Simulation summary

formula; space group; theory; bulk modulus K [GPa]; observed
HfCo3B2; P6/mmm; r²SCAN; 273; -
LiGa3As2Te2; P-4m2; r²SCAN+rVV10; 48; -
MgMnO3 ilmenite; -; r²SCAN+U; 182; -
Fe2GeO4; Pnma; r²SCAN+U; 129; Fe2GeO4 (Fd-3m): bulk modulus = 196 GPa
V2PdC; P63/mmc; r²SCAN; 223; -
ScCdSn; I4/mmm; r²SCAN+rVV10; 75; -
Gd24YGa7O48; Cm; r²SCAN; 142; -
Mg2Al2S5; P-3m1; r²SCAN+rVV10; 47; -
YAuTe2; Cm; r²SCAN+rVV10; 41; -
ScSi2; I41/amd; r²SCAN; 93; -
SrGa2Se4; Cccm; r²SCAN+rVV10; 36; -
perovskite InCrO3; -; r²SCAN; 214; -